DFT results

Hf0.5Zr0.5O2 with tungsten on 12.5% of its cation sites and charge-compensating vacancies on 6.25% of its cation sites, in the polar orthorhombic Pca2_1 phase (fully relaxed, single Zr14Hf12W4O64 SQS) was studied in r2SCAN+rVV10 (remark: the polar phase is strongly distorted), where its effective coordination number of W equals 5.5, its mean bond length at W sites equals 1.898 Å, its effective coordination number of Hf equals 6.2, its mean bond length at Hf sites equals 2.109 Å, its effective coordination number of Zr equals 6.1 and its mean bond length at Zr sites equals 2.117 Å.